Q: What does r2SCAN+U give for K2FeF5 [Pnma]?
A: The bulk modulus B is 39 GPa.

Task: estimate the r2SCAN+rVV10 result for InAlO2 (indium aluminum oxide) [R-3m].
Answer: bulk modulus B 172 GPa

Q: What does DFT-r2SCAN give for AlS (aluminum sulfide) [Pnnm]?
A: The bulk modulus B is 39 GPa.

Task: estimate the DFT-r2SCAN result for the La-Ag-Al compound LaAgAl2 [Cmcm].
Answer: bulk modulus B 73 GPa

Q: What does r2SCAN+rVV10 give for InNi2SbO6 [R3]?
A: The bulk modulus B is 192 GPa.

Q: What does r2SCAN+U give for Y2Cu2O5 (yttrium copper oxide) [Pna21]?
A: The bulk modulus B is 130 GPa.

Task: estimate the r2SCAN+U result for Magnéli phase V7O13.
Answer: bulk modulus B 208 GPa

Task: estimate the r2SCAN+U result for Lu24Cu7WO48 (lutetium copper tungsten oxide) [P1].
Answer: bulk modulus B 162 GPa